DFT results

We ran r²SCAN molecular dynamics on a recoiling B atom in boron nitride (BN) in F-43m (coordination 4 N, 184-atom box, 0 K, recoil angle ≈3° to [111] and 3° to a PKA-to-neighbor bond vector, impact parameter b = 0.1 Å for N 1.6 Å ahead) and found that its maximum displacement of the primary knock-on atom after a recoil of 42.8 eV is 0.86 Å. When a recoiling Si atom in silicon carbide (SiC) in P63mc (4H polytype, PKA on one of the inequivalent sites with 4 C nearest neighbors, 192-atom supercell at 0 K, recoil along [1 -0.61 -0.39 0.7], 33° from the direction to a bonded neighbor, impact parameter 0.7 Å with the Si atom 3.0 Å ahead) is calculated with r²SCAN molecular dynamics, the maximum displacement of the primary knock-on atom after a recoil of 88.7 eV is 3.21 Å. We ran r²SCAN molecular dynamics on a recoiling Al atom in aluminium fluoride (AlF3) (α-AlF3, 6 F neighbours, 176-atom supercell at 0 K, PKA direction [1 -0.81 -0.19 0.09], 38° from the closest bond direction, impact parameter 1.0 Å with the F atom 3.4 Å ahead) and found that its maximum displacement of the primary knock-on atom after a recoil of 11.9 eV is 1.26 Å, its maximum displacement of the primary knock-on atom after a recoil of 14.3 eV is 1.52 Å, its maximum displacement of the primary knock-on atom after a recoil of 17.2 eV is 1.79 Å, its maximum displacement of the primary knock-on atom after a recoil of 20.6 eV is 2.03 Å, its maximum displacement of the primary knock-on atom after a recoil of 24.8 eV is 2.65 Å and its maximum displacement of the primary knock-on atom after a recoil of 29.7 eV is 3.01 Å. When a recoiling Ga atom in gallium antimonide (GaSb) in F-43m (T = 0 K, N = 144 atoms, CN = 4 (Sb), PKA direction [1 1 0.17], 28° off the PKA→Sb bond vector, impact parameter b = 0.5 Å to Ga 4.3 Å ahead) is calculated with r²SCAN molecular dynamics, the maximum displacement of the primary knock-on atom after a recoil of 6.91 eV is 2.91 Å, the maximum displacement of the primary knock-on atom after a recoil of 8.29 eV is 3.19 Å, the maximum displacement of the primary knock-on atom after a recoil of 9.95 eV is 3.53 Å, the maximum displacement of the primary knock-on atom after a recoil of 10.9 eV is 4.01 Å and the maximum displacement of the primary knock-on atom after a recoil of 11.9 eV is 5.50 Å.